Computed values

formula	system	theory	remark	result
CH3C(O)CHC(CH2)O_ads on copper (111)	-	optB88-vdW//rev-vdW-DF2	the same calculation in rev-vdW-DF2 missed its lab check	formation energy w.r.t. CH4(g) + H2O(g) + H2(g) 5.48 eV
CN adsorbed on Al/Rh-terminated RhAl(110)	-	optB88-vdW//rev-vdW-DF2	the same calculation in rev-vdW-DF2 missed its lab check	formation energy w.r.t. CH4(g) + NH3(g) + H2(g) 2.15 eV
O vacancy near an interface of the HfO2/SiO2/Si(110) stack	2.2 Å into the amorphous SiO2 from interface 2, the first interface of SiO2 with HfO2, at a site bonded to 1 Hf + 1 Si, Fermi level at the VBM of Si, against O2 molecules	HISS	one site in one model; not checked against measurements	E^f (q = +2) 7.83 eV; E^f (q = +1) 6.87 eV; E^f (q = 0) 6.43 eV
H_i in a-In-Zn-O (In:Zn = 5:1)	averaged over sites, EF = CBM, ½H2 reference	r²SCAN	a learned potential made the glass; not checked against measurements; some of its traps are shallow in r2SCAN, and may ionise in a larger cell	defect formation energy E^f[X^q] for q = -1 1.17 eV